Calculated properties

Crystal	System	Method	Remark	Result
α-cristobalite SiO2(101) surface with 4.9 single silanol groups per nm²	N atom (in AlClH2N; bonded to 2 H and Al; accepting an H bond from O) of the adsorbed product of the step O-AlCl2* + NH3 → O-AlCl(NH2)* + HCl (earlier: AlCl3 monomer binds at O-H and loses Cl as HCl), coverage 0.61 per nm²	r2SCAN ΔSCF on r2SCAN+rVV10 geometries	its lab check passed, but had no case like this; the product may have lower forms	N 1s binding energy (referenced to the vacuum level of the adsorbate-free surface, calibrated to one measured line) 404.25 eV
amorphous Ga-Zn oxide (Ga:Zn = 1:5)	Zn atom (neighbours O at 1.95, 1.97 and 2.06 Å; nearest metal Zn at 2.70 Å; 1.8 Å from the defect) at an O vacancy (charge +1; the missing O was bonded to 1 Ga and 2 Zn; nearest metals Zn at 1.5 Å, Zn at 1.8 Å, Ga at 2.9 Å, Zn at 3.0 Å and Zn at 3.5 Å)	r²SCAN	not checked against measurements; a learned potential made the glass; it may ionize in a larger cell; the isotropic part lacks core polarization; this form is never the stable one in HSE06	a_iso(⁶⁷Zn) 159 MHz; smallest-magnitude principal value of the ⁶⁷Zn hyperfine tensor 149 MHz; intermediate-magnitude principal component of the zinc-67 hyperfine interaction 160 MHz; principal ⁶⁷Zn hyperfine coupling constant of largest magnitude 167 MHz